Calculated properties

We ran SevenNet-l3i5 (machine-learned potential) on CoPtNi₂Si₄ (space group No. 6) (ε_[001] = +1%, uniaxial) and found that its energy relative to the unstrained cell is 0.346 meV/atom and its uniaxial stress, positive in tension is 0.855 GPa.
When cubic aluminum monophosphide (biaxial ε_∥ = +0.5%, (110) plane) is calculated with MACE-MPA-0 (machine-learned potential), the energy relative to the unstrained cell is 0.597 meV/atom and the mean in-plane stress, positive in tension is 0.923 GPa.
When magnesium monoxide (space group No. 225) (biaxial ε_∥ = +3%, (111) plane) is calculated with r²SCAN, the energy relative to the unstrained cell is 20.36 meV/atom and the mean in-plane stress, positive in tension is 11.09 GPa.
When ordered Ba₀.₅Sr₀.₅NbO₃ (space group No. 123) (biaxial ε_∥ = -1.5%, (001) plane) is calculated with GGA-PBE (remark: doubtful: it includes the strain energy of another functional's geometry), the energy relative to the unstrained cell is 21.93 meV/atom.
When a two-dimensional crystal of WAsBr (+0.5% in-plane biaxial strain) is calculated with rev-vdW-DF2, the energy relative to the unstrained cell is 0.543 meV/atom and the mean in-plane stress, positive in tension is 0.577 N/m.
We ran GGA-PBE on In₃Ga₃WO₁₂ (space group No. 146) ((0001)-plane biaxial strain: +2%, cell clamped out of plane) and found that its energy relative to the unstrained cell is 6.665 meV/atom and its mean in-plane stress, positive in tension is 4.574 GPa.
We ran WC on sphalerite (zinc monosulfide) (ε_[111] = +2%, uniaxial) and found that its energy relative to the unstrained cell is 2.842 meV/atom and its uniaxial stress, positive in tension is 2.349 GPa.
When ordered Hf₀.₅Zr₀.₅NF (space group No. 115) (under uniaxial strain of +3% in the [110] direction, other dimensions fixed) is calculated with GGA-PBEsol, the energy relative to the unstrained cell is 13.23 meV/atom and the uniaxial stress, positive in tension is 12.94 GPa.
We ran GFN1-xTB (tight binding) on ordered Sn₀.₂₅Si₀.₂₅Ge₀.₅ (space group No. 160) (biaxial ε_∥ = -0.8%, (0001) plane) and found that its energy relative to the unstrained cell is 1.334 meV/atom and its mean in-plane stress, positive in tension is -0.972 GPa.
When ordered Sn₀.₇₅Si₀.₂₅C (space group No. 215) (biaxial ε_∥ = -0.75%, (001) plane) is calculated with PET-OMAD-S (machine-learned potential), the energy relative to the unstrained cell is 1.156 meV/atom and the mean in-plane stress, positive in tension is -1.778 GPa.
When ordered InOCl₀.₅Br₀.₅ (space group No. 25) ([100], [001] shear strain component = +1.5%) is calculated with SevenNet-0+D3(BJ) (machine-learned potential), the energy relative to the unstrained cell is 0.164 meV/atom and the shear stress is 0.167 GPa.
We ran PET-OMat-S (machine-learned potential) on PrTiO₃ (space group No. 167) (biaxial ε_∥ = +2%, (0001) plane) and found that its energy relative to the unstrained cell is 9.562 meV/atom and its mean in-plane stress, positive in tension is 6.289 GPa.